When the C$_{i}$ defect in monoclinic Zr$_5$N$_6$ in C2/m is calculated with r2SCAN meta-GGA, the binding energy of a single interstitial C atom is -3.70 eV, the ΔV on adding one C atom is 13.7 Å³ and the net cell magnetic moment change ΔM for one added C atom is 0.00 μB.

When interstitial C in Hf2AuN in P63/mmc is calculated with r2SCAN meta-GGA, the binding energy of a single interstitial C atom is -1.65 eV, the ΔV on adding one C atom is 2.5 Å³ and the net cell magnetic moment change ΔM for one added C atom is 0.00 μB.

When the C$_{i}$ defect in tetragonal YTaPt$_6$ in P4/mmm is calculated with r2SCAN meta-GGA, the binding energy of a single interstitial C atom is -3.10 eV, the ΔV on adding one C atom is 9.7 Å³ and the net cell magnetic moment change ΔM for one added C atom is 0.00 μB.

When interstitial C in ScMgAl2 in P4/mmm is calculated with r2SCAN meta-GGA, the binding energy of a single interstitial C atom is -0.20 eV, the ΔV on adding one C atom is 7.5 Å³ and the net cell magnetic moment change ΔM for one added C atom is 0.00 μB.

When interstitial C in Dy2FeN3 in Immm is calculated with r2SCAN meta-GGA (remark: may include the filling of a band), the binding energy of a single interstitial C atom is -3.21 eV.

We ran r2SCAN meta-GGA on the C$_{i}$ defect in hexagonal dihafnium selenide in P6$_3$/mmc and found that its binding energy of a single interstitial C atom is 1.99 eV, its ΔV on adding one C atom is 3.7 Å³ and its net cell magnetic moment change ΔM for one added C atom is 0.00 μB.

When the C$_{i}$ defect in orthorhombic Y$_2$HfN$_3$ in Immm is calculated with r2SCAN meta-GGA, the binding energy of a single interstitial C atom is -2.48 eV, the ΔV on adding one C atom is 13.0 Å³ and the net cell magnetic moment change ΔM for one added C atom is 0.00 μB.

We ran r2SCAN meta-GGA on the C$_{i}$ defect in tetragonal Ti$_3$Pd$_{12}$Hg in P4/mmm and found that its binding energy of a single interstitial C atom is -1.68 eV, its ΔV on adding one C atom is 8.2 Å³ and its net cell magnetic moment change ΔM for one added C atom is 0.00 μB.

When the C$_{i}$ defect in tetragonal La$_2$AgIn$_8$ in P4/mmm is calculated with r2SCAN meta-GGA, the binding energy of a single interstitial C atom is -2.18 eV, the ΔV on adding one C atom is 8.8 Å³ and the net cell magnetic moment change ΔM for one added C atom is 0.00 μB.

When interstitial C in MgHg2Se2S in Cmc21 is calculated with r2SCAN meta-GGA (remark: may include the filling of a band), the binding energy of a single interstitial C atom is -4.69 eV.

When the C$_{i}$ defect in tetragonal RbIr$_2$Sb$_2$ in I4/mmm is calculated with r²SCAN+rVV10 (remark: with the framework broken), the binding energy of a single interstitial C atom is -2.86 eV.

When the C$_{i}$ defect in tetragonal Pd$_9$GaSn$_2$ in I4mm is calculated with r2SCAN meta-GGA, the binding energy of a single interstitial C atom is -2.15 eV, the ΔV on adding one C atom is 11.5 Å³ and the net cell magnetic moment change ΔM for one added C atom is 0.00 μB.

We ran r2SCAN meta-GGA on the C$_{i}$ defect in tetragonal Nb$_8$Ni$_2$PdSb$_4$ in I$\bar{4}$2m and found that its binding energy of a single interstitial C atom is -1.24 eV, its ΔV on adding one C atom is 10.0 Å³ and its net cell magnetic moment change ΔM for one added C atom is 0.00 μB.

We ran r2SCAN meta-GGA on the C$_{i}$ defect in orthorhombic strontium orthogermanate in Pna2$_1$ (remark: with the framework broken) and found that its binding energy of a single interstitial C atom is -4.60 eV.

When interstitial C in Ni3Si in Pm-3m is calculated with r2SCAN meta-GGA (remark: in a cell of 16 atoms), the binding energy of a single interstitial C atom is -2.25 eV and the ΔV on adding one C atom is 9.3 Å³.

When the C$_{i}$ defect in orthorhombic La$_2$ZnO$_4$ in Pnma is calculated with r2SCAN meta-GGA (remark: with the framework broken), the binding energy of a single interstitial C atom is -3.31 eV.

When the C$_{i}$ defect in low tridymite (silicon dioxide) in Cc is calculated with r2SCAN meta-GGA (remark: with one O atom pushed out of its site, with the framework broken), the binding energy of a single interstitial C atom is -4.36 eV.

When interstitial C in Zr3Cu3O in Fd-3m is calculated with r2SCAN meta-GGA, the binding energy of a single interstitial C atom is 1.47 eV, the ΔV on adding one C atom is 6.9 Å³ and the net cell magnetic moment change ΔM for one added C atom is 0.00 μB.

When interstitial C in Zn4TeSe3 in R3m is calculated with r²SCAN+rVV10 (remark: with the framework broken), the binding energy of a single interstitial C atom is -5.16 eV.

When the C$_{i}$ defect in monoclinic Ni$_2$GeSi in P2$_1$/m is calculated with r2SCAN meta-GGA (remark: with the framework broken), the binding energy of a single interstitial C atom is -3.18 eV.

When the C$_{i}$ defect in monoclinic HfZr$_5$N$_4$ in C2/m is calculated with r2SCAN meta-GGA, the binding energy of a single interstitial C atom is 2.56 eV, the ΔV on adding one C atom is 1.7 Å³ and the net cell magnetic moment change ΔM for one added C atom is 0.00 μB.

When the C$_{i}$ defect in monoclinic Pd$_5$Ge$_2$ in C2/c is calculated with r2SCAN meta-GGA, the binding energy of a single interstitial C atom is -2.25 eV, the ΔV on adding one C atom is 9.0 Å³ and the net cell magnetic moment change ΔM for one added C atom is 0.00 μB.

We ran r2SCAN meta-GGA on the C$_{i}$ defect in orthorhombic scandium monoxide in Pmmn and found that its binding energy of a single interstitial C atom is 0.00 eV, its ΔV on adding one C atom is 9.0 Å³ and its net cell magnetic moment change ΔM for one added C atom is 0.02 μB.

We ran r2SCAN meta-GGA on the C$_{i}$ defect in monoclinic yttrium carbodiimide in C2/m and found that its binding energy of a single interstitial C atom is -4.46 eV, its ΔV on adding one C atom is -0.7 Å³ and its net cell magnetic moment change ΔM for one added C atom is 0.00 μB.